1. RhSc₃Y [Pmmn]: r2SCAN bare conduction-electron plasma energy E_p 2.60 eV, minimum unscreened plasma energy over polarizations 1.89 eV, ħω of the lowest plasmon 12.30 eV, plasmonic figure of merit −ε′/ε″ at 633 nm 0.01, α_s (opaque sample) 47 %, visible light transmittance of a 10 nm film 30 %
2. CuNiScZr [Amm2]: r2SCAN heat of formation -0.32 eV atom⁻¹
3. BaBr₆Cs₂Li₂ [C2/m]: r²SCAN+rVV10 shifted to the HSE06 gap direct absorption edge (α = 1 μm⁻¹) 5.69 eV, calculated E_onset − E_g 0.21 eV, direct absorption edge (α = 10 μm⁻¹) 6.43 eV, 589 nm absorption coefficient due to k-conserving transitions 0.00 per μm, limiting efficiency of a 0.5-micrometre-thick solar cell based on the direct absorption spectrum 0.0 %
4. Pd₅Zn [R32]: r2SCAN average QTAIM charge of Pd -0.12 e, average QTAIM charge of Zn 0.59 e
5. Ba₄Zn₃ [I4/mmm]: r²SCAN+rVV10 reflectivity at 450 nm 54 %, reflectivity at 550 nm 52 %, reflectivity at 633 nm 54 %, reflectivity at 650 nm 55 %
6. Be₂F₈NaRb₃ [P-3m1]: r2SCAN bulk-to-shear modulus ratio 1.84, longitudinal wave speed c_L 4.26 km s⁻¹, transverse sound velocity 2.40 km s⁻¹, Debye velocity 2.67 km s⁻¹, Debye temperature 321 K, minimum lattice thermal conductivity κ_min 0.82 W/mK
7. C₉H₈N₂S₅ [P-1]: r²SCAN+rVV10 number of 3p electrons per sulfur atom in filled states 3.9, sulfur 3p band centre (filled states only, valence band top at zero) -2.99 eV
8. AlPSe4 [P-42c]: r²SCAN+rVV10 electric field gradient V_zz at Se 44.7 ×10²¹ V/m², Se-site field-gradient asymmetry parameter 0.48
9. AuCu3-type Ga₃Sc: r2SCAN N(E_F) 0.43 per eV per atom
10. CaN₃W [C2/m]: r²SCAN shifted to the HSE06 gap static refractive index n(0) 2.61, electronic part of the relative permittivity (ε_el) 6.79, refractive index at 589 nm 2.89, optical anisotropy Δn in the long-wavelength limit 0.403, Δn at 589 nm 0.766, direct absorption edge (α = 1 μm⁻¹) 2.45 eV
11. BaCeK₂Se₄ [P2/m]: r²SCAN + spin-orbit coupling hole-band spin splitting 0.00 meV, linear-in-k valence-band spin-splitting parameter 0.00 eV Å, conduction-band spin splitting 0.00 meV, CB spin-splitting coefficient α 0.00 eV Å
12. FeNiSi₂Zr [I-4m2]: r2SCAN (remark: metallic, and in good metals electrons carry most of the heat) bulk-to-shear modulus ratio 1.69, longitudinal wave speed c_L 6.86 km s⁻¹, transverse sound velocity 3.94 km s⁻¹, Debye velocity 4.38 km s⁻¹, Debye temperature 545 K, minimum lattice thermal conductivity κ_min 1.4 W/mK
13. Be₂Pd₃Ti [P4/mmm]: r2SCAN width of the photon-energy range with hyperbolic dispersion 0.00 eV, mean ε2 over 800–2500 nm (interband only, no Drude term) 35
14. La₂Rh₃Sn₄Zn [P-4m2]: r2SCAN density 8.43 g/cc
15. Cs2LiCaCl5 [Cmc21]: r2SCAN band gap E_g neglecting spin-orbit coupling (r2SCAN) 5.62 eV
16. Pd6Cu2Zn [C2/m]: r2SCAN Drude plasma frequency 4.08 eV, rms Fermi velocity ⟨v_F²⟩^(1/2) 3.60 ×10⁵ m/s, interconnect figure of merit ρλ 13.3 ×10⁻¹⁶ Ω m², min. plasma freq. 3.64 eV, largest principal plasma frequency 4.37 eV, ρλ product along the best axis 11.0 ×10⁻¹⁶ Ω m²
17. AcAlOsO6 [P312]: r2SCAN number of 5d electrons per osmium atom in filled states 5.0, osmium 5d band centre (filled states only, valence band top at zero) -5.22 eV, number of 2p electrons per oxygen atom in filled states 4.8, oxygen 2p band centre (filled states only, valence band top at zero) -3.71 eV
18. Cu₂Te₂Y₅ [Cmce]: r²SCAN+rVV10 spontaneous magnetization 0.038 T, spin polarization at the Fermi level -22 %
19. Zr6AuTe2 [P-62m]: r2SCAN (remark: metallic, and in good metals electrons carry most of the heat) bulk-to-shear modulus ratio 2.28, longitudinal wave speed c_L 4.81 km s⁻¹, transverse sound velocity 2.53 km s⁻¹, Debye velocity 2.83 km s⁻¹, Debye temperature 300 K, minimum lattice thermal conductivity κ_min 0.69 W/mK
20. AgCl₄K₂Na [Imma]: r²SCAN+rVV10 distance between the nearest silver and chlorine atoms 2.81 Å, distance between the nearest sodium and chlorine atoms 2.82 Å, distance between the nearest potassium and chlorine atoms 3.05 Å
21. Ag₂F₈Pd [P2₁/c]: r2SCAN Ag atomic magnetic moment μ(Ag) 0.53 μ_B, Pd atomic magnetic moment μ(Pd) 0.06 μ_B
22. Sc5TiIn2 [Amm2]: r2SCAN net magnetization 0.58 Bohr magnetons per atom
23. As₆Ca₅Ge₂ [Pbam]: r2SCAN bulk modulus B_0 50 GPa
24. Ba₂Ge₂Sr [Immm]: r2SCAN volume-normalised absorption cross-section of a small spherical particle in water over 400–700 nm 17 μm²/μm³, volume-normalised absorption cross-section of a small spherical particle in water over 700–1350 nm 3.3 μm²/μm³